With r2SCAN, we obtain for Ca5Si2Tl (I4/mcm, no. 140) a calculated density of 3.32 g/cm^3 and an energy of cohesion of 3.27 eV/atom.